Simulation summary

compound, space group, method, temperature coefficient of resistivity at room temperature [% per K], electrical resistivity at 77 K [μΩ cm], electrical resistivity ρ at room temperature of a 8 nm wire oriented along the most favourable of the three axes [μΩ cm], 300 K current-weighted mean free path of conduction electrons [nm], Drude relaxation time at room temperature [fs], "κe (Wiedemann–Franz, 300 K) [W m-1 K-1]"
In3AuSr, "I4mm, #107", PBEsol+SOC, 0.34, 3.6, 30, 9.0, 9.9, 44
Hf3B4, Immm, PBEsol+SOC, 0.44, 1.8, 17, 10, 16, 44